Simulation summary

We ran r2SCAN on HSE06 geometries on a pair made of substitutional Al on the Hf site and substitutional Al on the Hf site in ferroelectric orthorhombic hafnium(IV) oxide (charge -1, spin 1/2, about C1 symmetry, nucleus: Hf with 7 O at 2.05 to 2.31 Å, 3.56 Å from the atom with the most spin) (remark: this charge is never the stable one; the electron may be partly the host's own; the isotropic part lacks core polarization) and found that its isotropic hyperfine coupling constant of ¹⁷⁷Hf is -9.18 MHz and its dipolar ¹⁷⁷Hf hyperfine coupling constant T (A∥ = a_iso + 2T) is 0.42 MHz.